| Formula | Case | Method | Remark | Ionisation energy [eV] |
|---|---|---|---|---|
| WMoSe4 | sheet | HSE06@PBE | - | 5.33 |
| GaSe | 2D form | PBE | - | 5.81 |
| GeBi2SeTe3 | sheet | LDA | doubtful | 5.96 |
| ZrPtSe<sub>4</sub> | 2D form | PW91 | - | 5.56 |
| GeSb<sub>2</sub>SeTe<sub>3</sub> | 2D form, +4% biaxial strain in its plane | r2SCAN | doubtful | 4.93 |
| ZrSSe | 2D form | HSEsol | doubtful | 6.26 |
| HfSn<sub>3</sub>S<sub>8</sub> | 2D form | HSE06@PBE | - | 7.22 |
| MoTe<sub>2</sub> | 2D form | r²SCAN+rVV10 | - | 5.08 |
| ordered GeS<sub>0.5</sub>Se<sub>0.5</sub> | 2D form | PBEsol | doubtful: it relaxed to a cell whose proportions differ from the given one's by over 8% | 4.40 |
| Bi<sub>2</sub>STe<sub>2</sub> | 2D form | PBE0@PBE | doubtful | 6.68 |
| WSeTe | sheet, +2.25% uniaxial strain along a shortest lattice vector | rev-vdW-DF2 | doubtful | 5.44 |
| PTeAsSe2 | sheet, +1.5% uniaxial strain in its plane, at right angles to a shortest lattice vector | LAK | doubtful: the k-points may have missed a band edge, or a crossing of bands | 4.65 |